monoclinic Ba8Sr3 (C2/m) by r2SCAN => ΔHf -0.03 eV/atom
orthorhombic Ba2Pt3Zn (Pmm2) by r2SCAN => ΔHf -0.77 eV/atom
rhombohedral NiB4 (R-3m) by r2SCAN => ΔHf -0.03 eV/atom
rhombohedral BaPb3I8 (R-3m) by r2SCAN+rVV10 => ΔHf -1.03 eV/atom
monoclinic Ba3HfP3 (P21/c) by r2SCAN+rVV10 => ΔHf -1.28 eV/atom
triclinic C13H32Br2N2O2 (P1) by r2SCAN+rVV10 => ΔHf -0.29 eV/atom
C20H24Br2N8O6S2 (P-1) by r2SCAN+rVV10 => ΔHf -0.27 eV/atom
tetragonal ZrTi2SnC (P4/mmm) by r2SCAN => ΔHf -0.66 eV/atom
LaFeGa6 (P4/mmm) by r2SCAN => ΔHf -0.38 eV/atom
orthorhombic TlCuZrTeS2 (Cmcm) by r2SCAN+rVV10 => ΔHf -0.97 eV/atom
rhombohedral FrAcPo2 (R-3m) by r2SCAN+rVV10 => ΔHf -1.49 eV/atom
InZr4S8 (F-43m) by r2SCAN => ΔHf -1.61 eV/atom
monoclinic C8H7CuF3N4O4S (Cc) by r2SCAN+rVV10 => ΔHf -0.52 eV/atom
C8H6N3NaO2 (C2/c) by r2SCAN+rVV10 => ΔHf -0.28 eV/atom
monoclinic K3LiIrO4 (C2/c) by r2SCAN => ΔHf -1.51 eV/atom
cubic BaPt4Sn12 (Im-3) by r2SCAN => ΔHf -0.45 eV/atom